Calculated properties

| formula | system | theory | remark | result |
|---|---|---|---|---|
| reaction 3 Mo(C6H6)2(g) + SiH3CH3(g) → Mo3Si(s) + 37/6 C6H6(g) + 5/2 H2(g) | - | CCSD(T) with measured sublimation enthalpies and rev-vdW-DF2's formation energy of the solid | - | enthalpy of reaction at 298 K -5.70 eV |
| N,N'-diisopropylacetamidine adsorbed on hydroxylated α-Al2O3(0001), with 15.3 bridging OH per nm² | coverage 0.73 per nm², intact | rev-vdW-DF2//r²SCAN+rVV10 | not checked against measurements | ΔE_ads (negative means binding) -0.79 eV |
| underdense amorphous InGaZnO4 of density 4.75 g/cm³ | O atom (bonded to 3 In and 1 Ga; 2.61 Å from the defect) at interstitial H (charge -1; as H on metal; nearest metals Ga at 1.7 Å, In at 2.0 Å, In at 2.4 Å, In at 3.2 Å and Ga at 3.4 Å) | r²SCAN | such values missed their lab check; a learned potential made the glass; usually not the lowest form at this charge | ¹⁷O quadrupole coupling constant (C_Q) 1.77 MHz; EFG asymmetry parameter η 0.80 |
| gaseous NbCl4(OiPr) | - | PBE0-D3(BJ) | - | min. d(Nb-Cl) (central atom–ligand) 2.277 Å; maximum centre–ligand Nb–Cl bond distance 2.335 Å; d(Nb-O), centre to ligand 1.828 Å; IAO atomic charge at the Nb center 1.38 e; Q_Bader of the central Nb 2.52 e |